First-principles data

Calculations on sulvanite Cu3NbSe4 with perturbation theory (r2SCAN) yield a high-frequency dielectric constant ε∞ used in the AMSET calculation of 6.9.
With perturbation theory (r2SCAN), we obtain for KTaN2 (space group Pna21) (temperature: 300, bands: hse06, carriers: holes, doping: 19) a high-frequency dielectric constant ε∞ used in the AMSET calculation of 5.1.
With perturbation theory (PBEsol), we obtain for Ho2SeS2 (space group Immm) a high-frequency dielectric constant ε∞ used in the AMSET calculation of 6.7.
Calculations on GeSiSbP3 (space group Pnma) (temperature: 300, bands: hse06, carriers: holes, doping: 19) with perturbation theory (r2SCAN) yield a high-frequency dielectric constant ε∞ used in the AMSET calculation of 10.4.
With perturbation theory (r2SCAN), we obtain for CsCuO2 (space group Cmcm) a high-frequency dielectric constant ε∞ used in the AMSET calculation of 3.6.
With perturbation theory (r2SCAN), we obtain for LaRuH5 (space group Immm) a high-frequency dielectric constant ε∞ used in the AMSET calculation of 8.4.
With perturbation theory (r2SCAN), we obtain for NaNbO2 (space group P63/mmc) (temperature: 300, bands: hse06, carriers: holes, doping: 19) a high-frequency dielectric constant ε∞ used in the AMSET calculation of 7.8.
Calculations on GaSi6SCl (space group P3m1) (temperature: 300, bands: hse06, carriers: electrons, doping: 19) with perturbation theory (r2SCAN) yield a high-frequency dielectric constant ε∞ used in the AMSET calculation of 7.9.
Calculations on CsCu3O2 (space group P-3m1) (temperature: 300, bands: hse06, carriers: holes, doping: 19) with perturbation theory (r2SCAN) yield a high-frequency dielectric constant ε∞ used in the AMSET calculation of 4.5.
With perturbation theory (r2SCAN), we obtain for Li6BeO4 (space group Pban) (temperature: 300, bands: hse06, carriers: holes, doping: 19) a high-frequency dielectric constant ε∞ used in the AMSET calculation of 2.8.
Calculations on Sm2O2S (space group P-3m1) with perturbation theory (PBEsol) yield a high-frequency dielectric constant ε∞ used in the AMSET calculation of 5.4.
With perturbation theory (r2SCAN), we obtain for PdPt2S6 (space group P21/c) (temperature: 300, bands: hse06, carriers: holes, doping: 19) a high-frequency dielectric constant ε∞ used in the AMSET calculation of 10.4.
With perturbation theory (r2SCAN), we obtain for BaAlSiH (space group P3m1) a high-frequency dielectric constant ε∞ used in the AMSET calculation of 12.1.
With perturbation theory (r2SCAN), we obtain for BeO (space group Pnnm) (temperature: 300, bands: hse06, carriers: holes, doping: 19) a high-frequency dielectric constant ε∞ used in the AMSET calculation of 2.9.
Calculations on LiRhSeS (space group P-3m1) (temperature: 300, bands: hse06, carriers: holes, doping: 19) with perturbation theory (r2SCAN) yield a high-frequency dielectric constant ε∞ used in the AMSET calculation of 13.3.
Calculations on CuZn2AlS4 (space group I-42m) (temperature: 300, bands: hse06, carriers: holes, doping: 19) with perturbation theory (r2SCAN) yield a high-frequency dielectric constant ε∞ used in the AMSET calculation of 5.7.
With perturbation theory (r2SCAN), we obtain for NbHS2 (space group R3m) a high-frequency dielectric constant ε∞ used in the AMSET calculation of 9.3.
Calculations on PdGeS3 (space group Pmma) (temperature: 300, bands: hse06, carriers: holes, doping: 19) with perturbation theory (r2SCAN) yield a high-frequency dielectric constant ε∞ used in the AMSET calculation of 7.5.
Calculations on Cs3Nb2Cl15 (space group P-1) (temperature: 300, bands: hse06, carriers: holes, doping: 19) with perturbation theory (r2SCAN) yield a high-frequency dielectric constant ε∞ used in the AMSET calculation of 3.3.
Calculations on Be2GeO4 (space group P-1) (temperature: 300, bands: hse06, carriers: electrons, doping: 19) with perturbation theory (r2SCAN) yield a high-frequency dielectric constant ε∞ used in the AMSET calculation of 3.0.
With perturbation theory (r2SCAN), we obtain for InAlI4 (space group I41/a) (temperature: 300, bands: hse06, carriers: holes, doping: 19) a high-frequency dielectric constant ε∞ used in the AMSET calculation of 4.7.
With perturbation theory (r2SCAN), we obtain for Be2PdS3 (space group P-4m2) a high-frequency dielectric constant ε∞ used in the AMSET calculation of 7.3.